When Hg incorporated on the Cd sublattice in orthorhombic Fr2CdSe2 (Ibam) (1 in 6) is calculated with PET-MAD-S 1.6 (machine-learned potential), the energy of substitution is 0.98 eV.

We ran GGA-PBEsol on rhombohedral HgAsP (R3m) (remark: without LO-TO splitting) and found that its highest phonon wavenumber at q = 0 (without LO–TO splitting) is 417 cm^-1.

When the (100) tetragonal Rb2PdH4 surface (P42/mnm) (5.8 Å film) is calculated with HSE, the conduction band minimum below the vacuum level is 1.03 eV.

When Te incorporated on the Sb sublattice in orthorhombic ordered YAs0.75Sb0.25 (Cmmm) (1 in 4) is calculated with DFT-LDA (remark: doubtful: it includes the strain energy of another functional's geometry), the energy of substitution is -1.09 eV.

We ran GGA-PBEsol on Br incorporated on the O sublattice (next to 1 Ir) in tetragonal Ba2IrO4 (I4/mmm) (1 in 20) and found that its N(E) within ~0.4 eV of E_F is 0.432 states/eV per atom.

We ran HSE on triclinic MgPb3Sn2Te6 (P-1) and found that its calculated largest spacing between adjacent energy levels near the Fermi level is 0.894 eV and its calculated E_gap (HOMO-LUMO) is 0.894 eV.

We ran GGA-PBEsol on a neutral Al-on-Sc antisite (next to 8 Sc and 4 Sn) in Sc6AlSn (P4/mmm) (32-atom cell, from the pure elements) and found that its formation energy E_f is -0.25 eV.

When the (100) tetragonal Sr2Sb2Te surface (I4/mmm) (4.3 Å film) is calculated with GGA-PBEsol, the surface energy per unit area is 0.39 J m-2.

We ran HSEsol on a freestanding sheet of hexagonal NiO2 (nickel dioxide) (P63mc) (1 layer) and found that its calculated bandgap is 3.09 eV.

When a thin film exposing the (100) face of SrCuO2 (about 9 Å thick, with Zn for the outermost Cu) is calculated with optB88-vdW, the N(E) within ~0.2 eV of E_F is 0.270 states/eV per atom and the largest local magnetic moment (spin contribution) is 0.000 μ_B.

When LaY3Au2 (P4/mmm) is calculated with r²SCAN, the c33 is 74.76 GPa, the c44 is 29.37 GPa, the Poisson's ratio from the Hill-averaged bulk and shear moduli is 0.284, the isotropic aggregate V_P is 3.342 km/s, the v_t (polycrystal) is 1.836 km/s and the Debye temperature derived from elastic moduli is 202.0 K.

We ran GGA-PBEsol on the (100) tetragonal KAg2PSe4 surface (I-42m) (3.4 Å film) and found that its surface energy per unit area is 0.19 J m-2.